First-principles data

| crystal | space group | functional | mean atomic volume [Å³ per atom] |
|---|---|---|---|
| WNbO$_{5}$ | P-1, #2 | r2SCAN+U | 12 |
| Mo$_{8}$Eu$_{4}$KCs$_{3}$O$_{32}$ | P1, #1 | HSE06 | 18 |